DFT results

crystal, symmetry, functional, remark, formation energy [eV/atom]
TiSiO4, P63mc, DFT-PBE, doubtful: it includes the strain energy of another functional's geometry, -2.9
Au2TiMoO6, P4/mmm, DFT-PBE, -, -1.3